## β-Ga2O3 (001) covered by ScZn
r²SCAN results
interfacial energy γ: -3.76 J/m2

## cubic ZnS (111)A on a hexagonal Si3N4 (0001) substrate
r2SCAN+rVV10 with HSE06 band edges results
valence band offset ΔEv (positive if lower in the substrate): -1.06 eV
conduction band offset ΔEc (positive if lower in the substrate): -3.45 eV

## Fm-3m Ir2P(110) on P212121 Ag2GeO3(001)
r2SCAN+rVV10 with HSE06 band edges results
remark: this method failed a lab check: a barrier's change between two metals on one substrate
Schottky barrier to the conduction band: 0.30 eV
Schottky barrier to the valence band: 0.94 eV

## c-BN (110)/fcc Al (110) junction
r2SCAN+rVV10 results
remark: this method missed its lab check
bulk static εzz of the film material (z along the film normal): 6.94
bulk-crystal electronic permittivity of the film material in the film's out-of-plane direction: 4.47

## R-3m Ca2AsI(10-14) on P-4m2 HgCdTe2(100) [zincblende (110)]
r2SCAN+rVV10 results
work of separation W_sep: 0.55 J/m2
smallest cross-interface atomic separation: 2.66 Å
interface dipole potential step ΔV: -0.77 eV

## bilayer PtO2
r2SCAN+rVV10 results
remark: this method failed a lab check: normal stiffness
normal stiffness Kn: 135.5 GPa/nm

## P42/mnm V8N(100) on I4/mmm Ba2ZrO4(001)
r2SCAN+rVV10 results
remark: this method failed a lab check: work of separation
work of separation W_sep: 1.39 J/m2

## cubic HfRu (100)/tetragonal TiAlN2 (001) [rock salt (100)] junction
r2SCAN+rVV10 results
work of separation W_sep: 3.57 J/m2
smallest cross-interface atomic separation: 2.25 Å
contact potential difference Φ(film) − Φ(substrate): 2.43 eV

## cubic Co2MnSi (211)/orthorhombic SrCaSi (001) junction
r2SCAN+rVV10 results
remark: this method failed a lab check: work of separation
work of separation W_sep: 1.97 J/m2

## pyrite-type PdAs2 (100)/hexagonal Zn (0001) junction
r2SCAN+rVV10 results
work of separation W_sep: 1.18 J/m2
smallest cross-interface atomic separation: 2.46 Å
contact potential difference Φ(film) − Φ(substrate): 0.90 eV

## TiAl (101) bonded to polar orthorhombic hafnia-structured HfO2 (210)
r2SCAN+rVV10 with HSE06 band edges results
Schottky barrier to the conduction band: 1.81 eV

## type-A NiSi2(111)/Si(111) interface with P substituted for Si, 1.95×10¹⁴ per cm²
HSE06 results
remark: a lone dopant may differ; an idealized interface; the same calculation in r2SCAN failed its lab check
E_seg (from bulk Si): -0.56 eV
E_seg (relative to bulk NiSi2): -0.78 eV
impurity energy in bulk NiSi2 relative to bulk silicon: 0.22 eV
ΔΦBn (doped − undoped): -0.66 eV

## amorphous Mg0.9Be0.1O1 on GaN
r²SCAN results
remark: a learned potential made the glass
insulator mass density ρ: 2.868 g/cm^3
optical dielectric constant of the insulator: 2.868

## tetragonal CuGaSe2 (110) on an orthorhombic BaTiO3 (010) substrate
r2SCAN+rVV10 with HSE06 band edges results
valence band offset ΔEv (positive if lower in the substrate): 2.97 eV
conduction band offset ΔEc (positive if lower in the substrate): 0.82 eV

## AlGaN2 (10-10) covered by IrSi
r²SCAN results
interfacial energy γ: 1.79 J/m2

## tetragonal ZnGeAs2 (110) on a cubic CuBr (110) substrate
r2SCAN+rVV10 with HSE06 band edges results
remark: not checked against measurements
valence band offset ΔEv (positive if lower in the substrate): 0.63 eV
conduction band offset ΔEc (positive if lower in the substrate): -0.53 eV

## trigonal SiTe2 (0001)/rhombohedral Sb2Te3 (0001) junction
r2SCAN+rVV10 results
remark: this method failed a lab check: work of separation
work of separation W_sep: 0.26 J/m2

## P42/mnm RuO2(101) on I-42d CuBS2(110)
r2SCAN+rVV10 results
remark: this method failed a lab check: work of separation
work of separation W_sep: 1.56 J/m2

## Td-WTe2 (001)/orthorhombic P (010) junction
r2SCAN+rVV10 results
remark: this method failed a lab check: work of separation
work of separation W_sep: 0.33 J/m2

## SiGe (110) covered by RuZn3
r²SCAN results
interfacial energy γ: 0.88 J/m2

## F-43m BeS(110) on Aea2 Si2CN4(100)
r2SCAN+rVV10 results
work of separation W_sep: 0.91 J/m2
smallest cross-interface atomic separation: 1.62 Å
interface dipole potential step ΔV: -0.05 eV

## 1T'-MoTe2 (001)/orthorhombic Ag3PS4 (110) junction
r2SCAN+rVV10 results
smallest cross-interface atomic separation: 2.84 Å
interface dipole potential step ΔV: -0.75 eV

## Ti2Pd3 on SiGe(001)
r2SCAN with HSE06 band edges results
remark: this method failed its lab check
Schottky barrier to the conduction band: 0.64 eV
Schottky barrier to the valence band: 0.40 eV

## In2Se3-tet/PtSTe heterobilayer
HSE06 with r2SCAN's spin-orbit shift results
calculated energy gap of the bottom layer: 1.230 eV
calculated energy gap of the top layer: 1.504 eV